First-principles data

Crystal & Case & Functional & Remark & Result \\
\hline
HCOOH* → HCOO* + H* on acac-precovered Mo(110) (2.3 acac/nm²) & 1.75 nm² cell, acac: acetylacetonate & r2SCAN+rVV10//rev-vdW-DF2 & not checked against measurements; the layer has a lower arrangement that the search missed & reaction energy for separately adsorbed reactants and products -1.51 eV \\
the reaction SiH3Cl* → SiH3* + Cl* on Si-terminated PtSi(011) (axes b < a < c) precovered with 6.3 Cl per nm² & 1.58 nm² cell & rev-vdW-DF2 & not checked against measurements; the layer rearranges into a higher form than its reference, and a lower one may exist; the surface itself rearranges & reaction energy for separately adsorbed reactants and products 0.55 eV \\
the reaction CH3CH2OH* → CH3CH2O* + H* on Rh(111) precovered with 1.9 (MeCp) per nm² & 1.57 nm² cell & optB88-vdW//rev-vdW-DF2 & not checked against measurements & reaction energy for separately adsorbed reactants and products -0.11 eV \\
the reaction HCOOH* → COOH* + H* on Ir(211) precovered with 1.6 (EtCp) per nm² & 1.82 nm² cell & rev-vdW-DF2 & not checked against measurements & reaction energy for separately adsorbed reactants and products -1.03 eV \\
a-GeS$_2$ & reaction Ge-S + HBr → Ge-Br + H-S of one molecule with one Ge-S bond, representative scissile bond of 2.21 Å, attacked Ge center 4-fold coordinated by S, departing S 2-fold by Ge with a bond angle of 98° & r2SCAN+rVV10 & this method missed its lab check on reaction energies; a learned potential made the glass; other bonds change too & E(product) − E(empty glass) − E(free molecule) -0.06 eV \\
reaction CoCp(CO)* → Co(CO)* + (Cp)* on Co/Si-terminated CoSi2(110) & - & rev-vdW-DF2 & this method puts whole depositions too far uphill & reaction energy for separately adsorbed reactants and products -0.75 eV \\
the reaction Zr(C2H5)I3* + H* → ZrI3* + C2H6* on Al-terminated D023-ZrAl3(110) & - & RPBE//rev-vdW-DF2 & this method puts whole depositions too far uphill & reaction energy for separately adsorbed reactants and products -0.47 eV \\
dissociation of adsorbed HCl into adsorbed Cl and H on Si-terminated NbSi$_2$(10$\bar{1}$2) precovered with 5.2 Cl per nm² & A = 1.53 nm² & optB88-vdW//rev-vdW-DF2 & not checked against measurements & reaction energy for separately adsorbed reactants and products -1.10 eV \\
MoSi$_2$(110) surface step SiCl$_2$F(a) → SiClF(a) + Cl(a) (tetragonal phase, Mo/Si-terminated) & - & RPBE//rev-vdW-DF2 & not checked against measurements & reaction energy for separately adsorbed reactants and products -0.24 eV \\
amorphous SiBCN (hydrogen content 8 at.%, cell composition Si$_{28}$B$_{24}$N$_{54}$C$_8$H$_{10}$) & reaction B-N + CH3OH → B-OCH3 + H-N of one molecule with one B-N bond, for one 1.44 Å bond taken as typical, between an attacked B with 2 N and 1 C nearest neighbours and a leaving N with 2 B and 1 Si at 117° and 121° to the bond & rev-vdW-DF2 on r2SCAN+rVV10 geometries & the same calculation in r2SCAN+rVV10 missed its lab check on reaction energies; the glass is a bond-switching model; this glass's gap and easiest reactions may be those of defects; the attacked bond doesn't fully break; counted from a lower form of the glass & E(product) − E(empty glass) − E(free molecule) 0.28 eV \\
SiH$_2$F$_2$(a) → SiHF$_2$(a) + H(a) on Ti$_5$Si$_3$(0001)-Si/Ti & - & r2SCAN+rVV10//rev-vdW-DF2 & not checked against measurements; run without spin, with rev-vdW-DF2's change with spin added; the program warned about an electronic state & reaction energy for separately adsorbed reactants and products -0.87 eV \\
GaN(10-10), with one NH2 on each top Ga and one H on each top N & etch step *Ga + *NH + HF(g) + NH3(g) → *Ga-F + *NH-H + NH3(g) (HF splitting its H-F bond over Ga and NH, with NH3 as the proton's relay), 0.99 nm² cell & rev-vdW-DF2//r2SCAN+rVV10 & not checked against measurements; other bonds change too & reaction energy ΔE$_r$ (free reactants → free products) 0.03 eV; reaction energy from separated reactants to adsorbed products -0.71 eV; energy required to desorb the volatile reaction product 0.74 eV \\
hydrogenated amorphous silicon carbide (SiC:H) with 42% H (modelled as Si40C44H60) & reaction Si-Si + H2S → Si-SH + H-Si of one molecule with one Si-Si bond, mean over 3 typical bonds & r2SCAN+rVV10 & this method missed its lab check on reaction energies; the glass is a bond-switching model; many such bonds gave no path & E(product) − E(empty glass) − E(free molecule) 0.92 eV \\
reaction W(C$_2$H$_5$)Cl$_4$* + H* → WCl$_4$* + C$_2$H$_6$* on the W(110) surface & - & RPBE//rev-vdW-DF2 & this method puts whole depositions too far uphill & reaction energy for separately adsorbed reactants and products 0.00 eV \\
NiCl$_2$* + Si* → NiCl* + SiCl* at the Si-terminated (111) facet of NiSi$_2$ with 15.6 Si per nm² already preadsorbed & A = 1.15 nm² & optB88-vdW//rev-vdW-DF2 & this method puts whole depositions too far uphill; an adsorbed state may be short-lived; it may split as it lands; the surface itself rearranges & reaction energy for separately adsorbed reactants and products -0.59 eV \\
reaction AlH(iPr-amd)* → AlH* + iPr-amd* on Al/Cu-terminated η2-CuAl(001) (axes b < c < a) & iPr-amd: N,N'-diisopropylacetamidinate & rev-vdW-DF2 & this method puts whole depositions too far uphill & reaction energy for separately adsorbed reactants and products 0.08 eV \\